DFT results

formula & system & method & remark & result \\
\hline
O vacancy near the interface of HfO2/SiO2 on Si(001) (model 2) & depth 2.0 Å into a-HfO$_2$ from the second SiO$_2$–HfO$_2$ interface (interface 3), bonded to 3 Hf & hybrid DFT (HSE06) & one site in one model; one charge is only metastable; the defect moves or rebonds away from this site; a nearby site is lower; a lower state of another sort isn't counted; a lower structure may be missing; this method missed its lab check & defect level (+2/+1) above E$_V$ of silicon 2.97 eV; depth of the (+2/+1) transition level below the Si conduction band edge -1.84 eV; (+2/+1) charge transition level above the a-HfO$_2$ VBM 5.86 eV; (+2/+1) charge transition level below the CBM of amorphous HfO$_2$ -0.31 eV; (+2/+1) charge transition level above the a-SiO$_2$ VBM 6.55 eV; (+2/+1) charge transition level below the CBM of amorphous SiO$_2$ 0.92 eV \\
N_Si–H complex near the SiO$_2$/Si(001) interface (model 3) & depth in a-SiO$_2$ = 0.8 Å, relative to interface 1 & DFT (r2SCAN) & one site in one model; one charge is only metastable; the passivant doesn't stay bonded at the defect; its rebonding leaves an atom further out short of a bond; its depth differs with its charge; the same calculation in HSE06 missed its lab check & defect level (-1/-2) above E$_V$ of silicon 1.98 eV \\
As_Si substitution at a Si dangling-bond site with two N and one O neighbours, near the Si$_4$O$_5$N$_2$/Si(001) interface & depth in a-Si$_4$O$_5$N$_2$ = 1.9 Å, relative to interface 1 & TASK & one site in one model; one charge is only metastable; the same calculation in HSE06 missed its lab check & defect level (0/-1) above E$_V$ of silicon 1.96 eV \\